loss of one H atom from adsorbed CH2C(CH)CH2 to the Mo(111) surface, leaving CH2C(C)CH2* and H* | harmonic transition-state theory on r2SCAN+rVV10//rev-vdW-DF2 (remark: the same calculation in rev-vdW-DF2 missed its lab check on barriers) | log10(k_f/s⁻¹) at 200 °C: 10.9 | log10(k_f/s⁻¹) at 300 °C: 11.3 | log10(k_f/s⁻¹) at 400 °C: 11.6 | lg(k_rev/s⁻¹) at 300 °C, site-normalised, unit coverages: 5.2